{"compound": "a free-standing (010) film of 6 cation layers cut from polar orthorhombic (Pca21) Hf0.5Zr0.5O2", "system": "polar axis c, Hf and Zr in alternate planes, with 2 H2O taken up on each face per 27 Å² cell", "method": "LDA on r2SCAN+rVV10 geometries", "remark": "the same calculation in r2SCAN+rVV10 missed its lab check", "surface energy σ (mean of both faces, relative to the crystal and free H2O at 0 K) [J m⁻²]": -0.48}
{"compound": "hexagonal Co(20-21) surface", "space_group": "P6_3/mmc", "system": "miscut from (10-11), no reconstruction, short first interlayer spacing on the terrace, second-lowest-energy step-edge termination (PBEsol), minimum coordination number 6 at Co", "method": "RPBE on rescaled PBEsol geometries", "remark": "not checked against measurements", "surface energy σ [J m⁻²]": 2.38, "observed": "Co (Fm-3m): mean surface energy = 2.282 J/m² (high temperature, near melting point)"}